With LAK on r2SCAN geometries, we obtain for an O atom (bonded to 3 In and 1 Zn at 1.96 to 2.30 Å) in InGaZnO4 in a low-density amorphous state at 5.53 g/cm³ (defect-free, quenched sample 1) (remark: such values missed their lab check; a learned potential made the glass) a C_Q (e²qQ/h) of ¹⁷O of 2.91 MHz.